Simulation summary

According to r2SCAN+rVV10, Bi2MgO6 (P42/mnm) has a highest nuclear quadrupole resonance frequency of ²⁰⁹Bi of 19.7 MHz.